DFT results

crystal  symmetry  case  theory  remark  result
aluminum sulfide Al<sub>2</sub>S<sub>3</sub>  Cc, monoclinic  (001) biaxial strain, ε = -4.5%  DFT (PBEsol)  -  energy relative to the unstrained cell 24.18 meV/atom; mean in-plane stress, positive in tension -4.635 GPa
cobalt nickel selenide CoNiSe<sub>2</sub>  P-3m1, trigonal  (0001) biaxial strain, ε = -1%  PET-OMat-S (machine-learned potential)  -  energy relative to the unstrained cell 1.688 meV/atom; mean in-plane stress, positive in tension -1.748 GPa
1T-SnSSe  -  (0001) biaxial strain, ε = +1.5%  PET-MAD-S 1.6+D3(BJ) (machine-learned potential)  -  energy relative to the unstrained cell 4.864 meV/atom; mean in-plane stress, positive in tension 2.085 GPa
Zn2STe  R3m  -0.8% biaxial strain in the (0001) plane  PBE+D3  -  energy relative to the unstrained cell 1.153 meV/atom; mean in-plane stress, positive in tension -0.892 GPa
BaNi2PAs  I4mm  +0.5% biaxial strain in the (001) plane  DFT (PBEsol)  -  energy relative to the unstrained cell 0.168 meV/atom; mean in-plane stress, positive in tension 0.451 GPa
CoPt<sub>2</sub>Ni intermetallic  P3m1, trigonal  (0001) biaxial strain, ε = -3%  PET-OMat-S (machine-learned potential)  -  energy relative to the unstrained cell 35.25 meV/atom; mean in-plane stress, positive in tension -15.04 GPa
Ni<sub>7</sub>PtGe<sub>7</sub>Si  Cm, monoclinic  (001) biaxial strain, ε = +1.6%  r2SCAN meta-GGA  doubtful  energy relative to the unstrained cell 4.005 meV/atom
lanthanum yttrium nitride LaY<sub>3</sub>N<sub>4</sub>  Cmmm, orthorhombic  (001) biaxial strain, ε = -2%  PET-OMAD-S (machine-learned potential)  -  energy relative to the unstrained cell 12.13 meV/atom; mean in-plane stress, positive in tension -6.394 GPa